DD-PBE0 on HSE06 geometries run on monoclinic HfO₂ (P2₁/c), Al_Hf-Fᵢ, charge -1, spin 1/2, about C1 symmetry, nucleus: Hf with 7 O at 2.08 to 2.28 Å and 1 F at 2.12 Å, 2.19 Å from the atom with the most spin (remark: this charge is never the stable one; the isotropic part lacks core polarization) finished: A_iso(¹⁷⁷Hf) = -21.9 MHz, dipolar ¹⁷⁷Hf hyperfine coupling constant T (A∥ = a_iso + 2T) = -0.91 MHz